DFT results

We ran ωB97X-D3(BJ) on the gas-phase abstraction Pt(CH3)2(cod) + CH3 → Pt(CH2)(CH3)(cod) + CH4 (cod: 1,5-cyclooctadiene) and found that its Pt Hirshfeld charge (first product) is 0.35 e, its length of the newly formed C–H bond in the second product is 1.10 angstrom, its Mayer bond order of the new C-H bond in the second product is 1.00 and its q_Hirshfeld(C) in product 2 is -0.17 e.
We ran ωB97X-D3(BJ) on the gas-phase abstraction Pt(MeCp)(CH3)3 + OH → Pt(MeCp)(CH2)(CH3)2 + H2O and found that its Pt Hirshfeld charge (first product) is 0.49 e, its length of the newly formed O–H bond in the second product is 0.96 angstrom, its Mayer bond order of the new O-H bond in the second product is 1.00 and its q_Hirshfeld(O) in product 2 is -0.33 e.